{"formula": "monoclinic hafnia", "case": "Rh(Hf), μ_tot(q = -4) = 1 μB, μ_tot(q = -5) = 0 μB", "xc": "HISS", "remark": "one charge is never the lowest (negative U); the host also self-traps holes; such values missed their lab check", "vertical luminescence energy for valence-band hole capture, initial defect charge -5 [eV]": 4.83}
{"formula": "β-silicon nitride", "sg": "P63/m", "case": "(P(Si)–H(i)) defect complex, μ_tot(q = -1) = 1 μB, μ_tot(q = -2) = 0 μB", "xc": "DD-r²SCAN", "remark": "it has rearranged away from the named sites; one charge is never the lowest (negative U); such values missed their lab check", "vertical transition energy for radiative electron capture, initial charge state -1 [eV]": 0.93, "vertical absorption energy for exciting an electron from the defect at charge -2 to the conduction band [eV]": 3.53, "vertical luminescence energy for valence-band hole capture, initial defect charge -2 [eV]": 3.42, "vertical optical transition energy for hole ionization at q = -1 [eV]": 6.02}
{"formula": "low quartz (silica)", "case": "Au(i), spin-polarized, total moment 1 μB at charge state 0 and 0 μB at charge state -1, not the lowest-energy structure but a metastable one at charge state 0", "xc": "DFT-HSE06", "remark": "one charge is never the lowest (negative U); such energies were too low in their lab check", "vertical transition energy for radiative electron capture, initial charge state 0 [eV]": 3.60, "vertical absorption energy for exciting an electron from the defect at charge -1 to the conduction band [eV]": 5.58, "vertical luminescence energy for valence-band hole capture, initial defect charge -1 [eV]": 2.25, "vertical optical transition energy for hole ionization at q = 0 [eV]": 4.22}
{"formula": "silicon", "case": "Cd(i), spin-polarized, total moment 1 μB at charge state +1 and 0 μB at charge state 0, not the lowest-energy structure but a metastable one at charge state 0", "xc": "HISS", "remark": "one charge is never the lowest (negative U); such values missed their lab check", "vertical transition energy for radiative electron capture, initial charge state +1 [eV]": 0.23, "vertical absorption energy for exciting an electron from the defect at charge 0 to the conduction band [eV]": 0.24, "vertical luminescence energy for valence-band hole capture, initial defect charge 0 [eV]": 1.17, "vertical optical transition energy for hole ionization at q = +1 [eV]": 1.19}